Simulation summary

Calculations on the (001) facet of tetragonal Cu2SiTe3 (space group I-4m2) (slab: large) with RPBE yield an energy of hydrogen adsorption with the revised Perdew–Burke–Ernzerhof (RPBE) functional of -0.08 eV, an energy of sulfur adsorption with the revised Perdew–Burke–Ernzerhof (RPBE) functional of 0.10 eV and a RPBE adsorption energy difference E_ads(H) − E_ads(S) of -0.18 eV.
With RPBE, we obtain for the (31-1) facet of monoclinic Co5Ir2 (space group C2/m) an energy of hydrogen adsorption with the revised Perdew–Burke–Ernzerhof (RPBE) functional of -0.49 eV, an energy of sulfur adsorption with the revised Perdew–Burke–Ernzerhof (RPBE) functional of -1.77 eV and a RPBE adsorption energy difference E_ads(H) − E_ads(S) of 1.28 eV.
With RPBE, we obtain for orthorhombic AsSe2Th3 (space group Immm) an energy of hydrogen adsorption with the revised Perdew–Burke–Ernzerhof (RPBE) functional of -0.15 eV, an OH adsorption energy (RPBE) of -1.80 eV and an E_ads(H) − E_ads(OH) (RPBE) of 1.65 eV.
Calculations on the (0001) facet of trigonal N9Ta7 (space group P321) (slab: large) with RPBE yield an energy of hydrogen adsorption with the revised Perdew–Burke–Ernzerhof (RPBE) functional of -1.46 eV.
With RPBE, we obtain for the (10-12) facet of trigonal CaHf2N3 (space group P-3m1) (slab: large) an energy of hydrogen adsorption with the revised Perdew–Burke–Ernzerhof (RPBE) functional of -0.33 eV.
With RPBE, we obtain for the (110) facet of tetragonal MnSn2 (manganese distannide) (space group I4/mcm) (slab: large) an energy of hydrogen adsorption with the revised Perdew–Burke–Ernzerhof (RPBE) functional of -0.20 eV, an energy of chlorine adsorption with the revised Perdew–Burke–Ernzerhof (RPBE) functional of -0.89 eV and a RPBE adsorption energy difference E_ads(H) − E_ads(Cl) of 0.69 eV.
Calculations on the (001) facet of triclinic Co2Cu12Te13 (space group P1) (slab: large) with RPBE yield an energy of hydrogen adsorption with the revised Perdew–Burke–Ernzerhof (RPBE) functional of -0.21 eV, an energy of sulfur adsorption with the revised Perdew–Burke–Ernzerhof (RPBE) functional of -1.36 eV and a RPBE adsorption energy difference E_ads(H) − E_ads(S) of 1.15 eV.
With RPBE, we obtain for the (10-1) facet of monoclinic Cr7Se12 (space group C2/m) (slab: large) an energy of hydrogen adsorption with the revised Perdew–Burke–Ernzerhof (RPBE) functional of 0.46 eV, an OH adsorption energy (RPBE) of 0.32 eV and an E_ads(H) − E_ads(OH) (RPBE) of 0.13 eV.